Simulation summary

Q: What does HSE give for a (001) film of Au5Zn2Ga2 (about 10 Å thick (on the ordered crystal's own axes), with Ag for the outermost Au)?
A: The electron work function is 4.10 eV.

Q: What does HSE give for a (100) slab of LaIrSbO in P4/nmm (film 8.4 angstroms in thickness)?
A: The electron work function is 3.56 eV.

Task: estimate the vdW-DF-cx result for a (110) slab of VCr in Imma (film 9.4 angstroms in thickness).
Answer: electron work function 4.14 eV

Q: What does optPBE-vdW give for a (001)-cut slab of ScPdGa (≈8 Å thick, Ga → In substitution at the outermost Ga sites)?
A: The electron work function is 4.52 eV.

Task: estimate the r²SCAN result for a (010) slab of Co5Pt6Cu in Cmmm (film 11.4 angstroms in thickness).
Answer: electron work function 5.07 eV

Task: estimate the GGA-PBEsol result for a (100) slab of Rh5Al in Cmmm (film 11.3 angstroms in thickness).
Answer: electron work function 5.02 eV

Q: What does r²SCAN give for a (11-20) slab of Hf2ZrC2N in P3m1 (film 4.9 angstroms in thickness)?
A: The electron work function is 3.36 eV.

Task: estimate the HSE result for a (10-11) slab of Ta5Nb2Co6 in R-3m (film 12.6 angstroms in thickness).
Answer: electron work function 4.14 eV

Q: What does r²SCAN give for a (11-20) slab of CoCu2Al4 in R-3m (film 4.1 angstroms in thickness)?
A: The electron work function is 4.41 eV.

Task: estimate the HSE result for a (100) slab of CaRh2GeP in I4mm (film 6.0 angstroms in thickness).
Answer: electron work function 3.96 eV

Q: What does r²SCAN give for the (100) surface of Rh2Pd in I4/mmm (5.4 Å film)?
A: The electron work function is 4.75 eV.

Q: What does HSE give for a (001) film of SrPd4Bi2 (about 11 Å thick (on the ordered crystal's own axes), with As for the outermost Bi)?
A: The electron work function is 3.83 eV.

Task: estimate the GGA-PBEsol result for a (111) slab of Cu3Au-type Ni3Sn (film 4.2 angstroms in thickness).
Answer: electron work function 4.74 eV

Task: estimate the GGA-PBEsol result for the (11-20) surface of Cr2GaN in R3m (8.5 Å film) (remark: doubtful).
Answer: electron work function 4.25 eV

Q: What does r²SCAN give for the (001) surface of Ti6CO2 in Pnnm (8.9 Å film)?
A: The electron work function is 3.13 eV.

Task: estimate the GGA-PBEsol result for a (110) slab of NbSeI in F-43m (film 9.4 angstroms in thickness).
Answer: electron work function 4.81 eV